{"formula": "TiNiSi4", "sg": "R-3m", "case": "(11-20) surface, 3.6 Å film", "xc": "vdW-DF-cx", "electronic DOS in a window of about ±0.2 eV centered on the Fermi energy [states/eV per atom]": 0.482}
{"formula": "orthorhombic Ti2CrN3 (010)", "sg": "Immm, #71", "case": "t_film = 8.4 Å", "xc": "DFT (PBE)", "electronic DOS in a window of about ±0.2 eV centered on the Fermi energy [states/eV per atom]": 0.359, "spin polarization near the Fermi level [%]": -23.75, "largest atomic spin magnetic moment [μB]": 2.439}
{"formula": "trigonal platinum diantimonide (10-10)", "sg": "P-3m1, #164", "case": "t_film = 3.5 Å", "xc": "PBE+D3(BJ)-ATM+SOC", "electronic DOS in a window of about ±0.2 eV centered on the Fermi energy [states/eV per atom]": 0.967}
{"formula": "hexagonal IrCuAl2 (10-10)", "sg": "P63mc, #186", "case": "t_film = 10.8 Å", "xc": "revPBE", "electronic DOS in a window of about ±0.2 eV centered on the Fermi energy [states/eV per atom]": 0.337}
{"formula": "rhombohedral AlIr (11-20)", "sg": "R-3m, #166", "case": "t_film = 8.4 Å", "xc": "DFT-LDA", "remark": "doubtful", "electronic DOS in a window of about ±0.2 eV centered on the Fermi energy [states/eV per atom]": 0.614}
{"formula": "hexagonal Cu3Sn (0001)", "sg": "P63/mmc, #194", "case": "t_film = 8.5 Å", "xc": "r2SCAN meta-GGA", "electronic DOS in a window of about ±0.2 eV centered on the Fermi energy [states/eV per atom]": 0.269}
{"formula": "orthorhombic TiW (010)", "sg": "Cmmm, #65", "case": "t_film = 11.4 Å", "xc": "PBE+rVV10L", "electronic DOS in a window of about ±0.2 eV centered on the Fermi energy [states/eV per atom]": 1.451}
{"formula": "ZrTiSi4", "sg": "Amm2", "case": "(010) surface, 9.0 Å film", "xc": "DFT (PBE)", "electronic DOS in a window of about ±0.2 eV centered on the Fermi energy [states/eV per atom]": 0.500}
{"formula": "RuNi", "case": "(100) surface slab, approx. thickness: 8 Å, orientation: {111} (parent cubic basis), substitution: Cu for outermost Ni", "xc": "DFT (PBEsol)", "electronic DOS in a window of about ±0.2 eV centered on the Fermi energy [states/eV per atom]": 1.079}
{"formula": "cubic PdZnAl (110)", "sg": "F-43m, #216", "case": "t_film = 8.3 Å", "xc": "DFT (PBE)", "electronic DOS in a window of about ±0.2 eV centered on the Fermi energy [states/eV per atom]": 0.383}
{"formula": "Au4Ag", "case": "(001) surface slab, approx. thickness: 7 Å, orientation: {110} (parent cubic basis), substitution: Pt for outermost Au", "xc": "r2SCAN meta-GGA", "electronic DOS in a window of about ±0.2 eV centered on the Fermi energy [states/eV per atom]": 0.598}
{"formula": "hexagonal Fe3Ge (0001)", "case": "t_film = 6.2 Å", "xc": "DFT (PBEsol)", "electronic DOS in a window of about ±0.2 eV centered on the Fermi energy [states/eV per atom]": 0.855, "spin polarization near the Fermi level [%]": -17.06, "largest atomic spin magnetic moment [μB]": 2.275}